Computed values

Formula; Symmetry; Case; Method; Remark; Result
NbSi₂; P6₂22; bound H–vacancy pair, with the vacancy on the Si site,, H coordination: 1 Si + 1 Nb, incl. E_f of the Si vacancy, μ_H from H₂(g), μ_Si from elemental Si; RPBE on rescaled r2SCAN geometries; not checked against measurements; "solution energy without ZPE correction 2.37 eV; ZPE-corrected solution energy (ZPE from r2SCAN) 2.42 eV"
zinc-blende InP; F-43m; B on P's site, neutral, 2 unpaired electrons; HSE06 (partly with r2SCAN force constants) + T-matrix and Boltzmann transport; "the same calculation in r2SCAN missed its lab check; leaves out scattering by the defect's spin or reorientation; rough, as its electronic state depends on the k-points"; "defect density required to reduce the lattice thermal conductivity by 10% at 300 K 1.5e+18 per cm³; defect density required to reduce the lattice thermal conductivity by 50% at 300 K 2.2e+19 per cm³"
dissociation of Rh(CH₂CHCH₂)(CO)₂* into Rh(CO)₂* and CH₂CHCH₂* on the Al/Rh-terminated RhAl(110) surface precovered with 15.8 Rh atoms per nm²; -; supercell area of 1.01 nm²; r2SCAN+rVV10//rev-vdW-DF2; "the same calculation in rev-vdW-DF2 missed its lab check on clean surfaces' barriers; the saddle is mainly another motion than the bond's breaking; it binds differently on the clean surface"; TS energy shift, covered minus clean surface, gas-referenced -0.05 eV
amorphous InGaZnO₄ surface model (OH coverage = 6.9 nm⁻²); -; "band of the Si-O stretch of O bonded to Ga and Si (mixed with the Ga-O stretch of O bonded to Ga and Si; one mode per cell) at the reacting site before the step O-SiH3* + H2O → O-SiH2(OH)* + H2 (earlier: SiH3(NiPr2) binds at O-H and loses NiPr2 as HNiPr2), 1.2 nm² surface cell"; r2SCAN+rVV10; "not checked against measurements; one small patch, and a learned potential made the glass"; IR band intensity per simulation cell (electric field along the surface normal) 32 km/mol
gaseous RhCp(CO)(CNMe); -; name: carbonyl(cyclopentadienyl)(methyl isocyanide)rhodium; G0W0@ωB97X-D3(BJ)//ωB97X-D3(BJ); not checked against measurements; "E_B of occupied level 1 (numbered from the HOMO, degenerate levels grouped) 6.7 eV; E_B of occupied level 2 (numbered from the HOMO, degenerate levels grouped) 7.6 eV; E_B of occupied level 3 (numbered from the HOMO, degenerate levels grouped) 8.4 eV; E_B of occupied level 4 (numbered from the HOMO, degenerate levels grouped) 9.1 eV; E_B of occupied level 5 (numbered from the HOMO, degenerate levels grouped) 9.1 eV; E_B of occupied level 6 (numbered from the HOMO, degenerate levels grouped) 9.8 eV"
Sc in place of one Si atom in the top plane of the Ru/Si-terminated CsCl-type RuSi(110) surface; -; -; rev-vdW-DF2; -; "vertical position of Sc above the clean surface's outermost atoms 0.29 angstrom; off-site relaxation distance of scandium 0.29 angstrom; Sc–Ru nearest-neighbour distance 2.71 angstrom; Sc–Si nearest-neighbour distance 2.88 angstrom; atoms-in-molecules (AIM) charge of scandium 1.41 e; maximum host-atom displacement 0.17 angstrom"
monoclinic ZrO2; P21/c; Cr on Zr's site, charge -2, spin 2, about C1 symmetry, nucleus: O with 3 Zr at 2.06 to 2.18 Å, 2.8 Å from the atom with the most spin; HSE; -; "a_iso(¹⁷O) -3.65 MHz; axial component of the ¹⁷O hyperfine tensor, (A∥ − A_iso)/2 -0.85 MHz; ¹⁷O quadrupole coupling constant 0.84 MHz; asymmetry parameter η 0.06; net unpaired spin inside the atomic Voronoi polyhedron 0.023 electrons; integrated s spin density inside the atomic PAW sphere 0.002 electrons"
3C-GaP; -; hydrogen–vacancy defect pair (Hᵢ–V_P), charge +2, C3v symmetry, local vibrational mode: the 2nd highest of 2, a bend or wag of H across its bond to Ga, 2-fold degenerate; PBEsol at r2SCAN's lattice; -; vibrational wavenumber in the harmonic approximation using a cell with 64 sites and a single k point 479 cm^-1
polar orthorhombic HfO₂; Pca2₁; hydrogen–vacancy defect pair (Hᵢ–V_O), charge -3, at a 3-fold site of O, C1 symmetry, local vibrational mode: the 3rd highest of 3; PBEsol at r2SCAN's lattice; the structure may be metastable in r2SCAN; harmonic vibrational wavenumber 802 cm^-1
reaction of adsorbed Cp with adsorbed atomic O to form adsorbed cyclo[CCHCHCHCH] and adsorbed OH on Ir(100); -; -; rev-vdW-DF2; -; "C-H bond length in the transition state (breaking bond) 1.71 angstrom; H-O bond length in the transition state (forming bond) 1.05 angstrom; transition-state imaginary-mode wavenumber with immobile slab atoms, sign dropped 101 cm^-1; q_ads(TS), net Bader charge -0.80 e; ZPE(TS) − ZPE(reactant state) -0.08 eV"
first transition state in the aqueous cleavage of the Si-O bond of SiF3-OHf(OH)3 (a cluster model of a silicate of Hf) by water; -; "3 further explicit waters, in pure water, associative path; at this point: Si-O forms and H transfer"; B3LYP-D4/C-PCM; -; "Si–O distance to the leaving group 1.582 angstrom; imaginary frequency (absolute value) 172 cm^-1; d(Si–O) of the forming bond 2.247 angstrom; ∠(incoming group···central atom–leaving group) 85 °"
Ti; P6₃/mmc; S replacing Ti at the peak of the γ-surface path for a 1/3[-12-10] displacement on (10-10); r²SCAN; this method probably overstates the magnetism; "μ(S) at the nearest site to the fault plane 0.04 μB; local magnetic moment on S in the bulk-like region away from the fault 0.00 μB"
hydroxylated anatase TiO2(001), with 4.7 terminal OH per nm²; -; reacted 1,3-dimethylimidazol-2-ylidene (turned into C5H9N2 (with H from the slab, with no bond to the surface)), coverage 0.78 per nm²; r2SCAN on r2SCAN+rVV10 geometries; "the real surface's full reconstruction is left out; other products may be lower"; adsorption-induced vacuum level shift ΔE_vac (relative to the surface without adsorbate) -1.57 eV
decomposition of adsorbed Zn(C₂H₅)₂Cl to adsorbed Zn(C₂H₅)Cl and adsorbed C₂H₅ on the W(110) surface; -; -; harmonic transition-state theory on rev-vdW-DF2; "this method missed its lab check on barriers; a bond is so stretched that an adsorbate may be little more than its pieces; the path may not begin at the reactant's pose; a reactant or product has no intact minimum; further bonds break past the saddle"; "lg(k_fwd/s⁻¹) at 200 °C 12.0; lg(k_fwd/s⁻¹) at 300 °C 12.1; lg(k_fwd/s⁻¹) at 400 °C 12.1"
AlN(10-10), with one OH on each top Al and one H on each top N; -; reaction O-H* + SiH3(NiPr2) → O-SiH3* + HNiPr2 (first ligand exchange), 0.93 nm² cell; rev-vdW-DF2//r2SCAN+rVV10; "r2SCAN+rVV10 missed its lab check on barriers; the saddle may be that of another motion"; "activation energy with respect to the adsorbed reactant 0.68 eV; ΔE_TS with reactants at infinite separation as reference 0.11 eV; ΔE‡_rev (adsorbed products) 1.41 eV; maximum uphill energy along the full pathway through desorption, from any state to any later one 0.68 eV"
O-vacancy defect in a-In-Ga-Zn-O of metal composition In:Ga:Zn = 10:1:1 (atomic); -; sample-averaged value; DD-PBE0 + transition-state theory with r2SCAN prefactors; "a learned potential made the glass; not checked against measurements"; "lg(D / cm² s⁻¹) at 100 °C for q = +2 -19.9; lg(D / cm² s⁻¹) at 200 °C for q = +2 -16.0; lg(D / cm² s⁻¹) at 300 °C for q = +2 -13.6; lg(D / cm² s⁻¹) at 400 °C for q = +2 -11.8"